Within rev-vdW-DF2, GaIn7Se4S4 (P3m1, No. 156) (-1.5% biaxial strain in the (0001) plane) is found to have a directional harmonic mean hole mass ⟨1/m_h*⟩⁻¹ of 0.240 m_0, a strain energy per atom of 3.428 meV atom⁻¹ and an average in-plane normal stress (+ tensile, − compressive) of -1.307 GPa.
Within SCAN, HfCl4 (P2/c, No. 13) (-1% biaxial strain in the (001) plane) (remark: doubtful) is found to have a directional harmonic mean hole mass ⟨1/m_h*⟩⁻¹ of 1.685 m_0.
Within r2SCAN, Ga2In2ScN5 (Immm, No. 71) is found to have a directional harmonic mean hole mass ⟨1/m_h*⟩⁻¹ of 0.517 m_0.
BiLi3Se4 (I-42m, No. 121) was studied in LDA, where its directional harmonic mean hole mass ⟨1/m_h*⟩⁻¹ equals 0.379 m_0.
Within SCAN, AuKCl4 (C2/c, No. 15) is found to have a directional harmonic mean hole mass ⟨1/m_h*⟩⁻¹ of 2.383 m_0.
IrKO2 (P-3m1, No. 164) was studied in mBJ (remark: doubtful), where its directional harmonic mean hole mass ⟨1/m_h*⟩⁻¹ equals 2.671 m_0.
Within GLLB-SC, CdKCO3F (P-6m2, No. 187) (at 3 GPa) (remark: doubtful) is found to have a directional harmonic mean hole mass ⟨1/m_h*⟩⁻¹ of 6.561 m_0.
HfSi4C5 (R3m, No. 160) was studied in PBEsol, where its directional harmonic mean hole mass ⟨1/m_h*⟩⁻¹ equals 0.652 m_0.
Within rVV10, C6Br6 (P2_1/c, No. 14) (remark: doubtful) is found to have a directional harmonic mean hole mass ⟨1/m_h*⟩⁻¹ of 1.534 m_0.
Within rSCAN, TlSc2RbSe4 (P-6m2, No. 187) is found to have a directional harmonic mean hole mass ⟨1/m_h*⟩⁻¹ of 0.590 m_0.
Within r2SCAN, Cd2Sn2SiO8 (C2/m) (at 2.5 GPa) (remark: doubtful) is found to have a directional harmonic mean hole mass ⟨1/m_h*⟩⁻¹ of 1.784 m_0.
Within PBEsol, ZrAl2SrO6 (R32, No. 155) (remark: doubtful) is found to have a directional harmonic mean hole mass ⟨1/m_h*⟩⁻¹ of 1.915 m_0.